First-principles data

clean GaAs(110) surface, surface Ga atom (bonded to 3 As, and to N of the adsorbate; 0.2 Å below the adsorbate-free surface's top heavy atom) beside intact adsorbed SiMe3(NHSiMe3), surface concentration Γ = 0.74 nm⁻² by r2SCAN+rVV10 → shortest Ga–As bond 2.46 angstrom, longest Ga-As bond distance 2.49 angstrom, d(Ga–N_ads) 2.24 angstrom
bare In0.5Ga0.5As(110), surface Ga atom (bonded to 3 As, and to Cl of the adsorbate; 0.4 Å below the adsorbate-free surface's top heavy atom) beside reacted SiCl4 (split into Cl3Si (on As) and Cl (on Ga)), coverage 0.69 per nm² by r2SCAN+rVV10 (remark: the alloy is an ordered stand-in; other products may be lower) → shortest Ga–As bond 2.43 angstrom, longest Ga-As bond distance 2.61 angstrom, d(Ga–Cl_ads) 2.19 angstrom